First-principles data

Task: estimate the HISS result for a Se vacancy with added 2 F near the interface of amorphous Al2O3 on monolayer WSe2 (at a depth of 1.6 Å in single-layer WSe₂ from interface 1) (remark: one site in one model; shallow levels aren't counted; the passivant doesn't stay bonded at the defect; includes a wider rearrangement of the stack).
Answer: energetically favoured charge state with the Fermi level at the valence-band maximum of single-layer WSe₂ 0.00 e and thermodynamically stable charge state q at EF = Ec of monolayer WSe₂ -3 e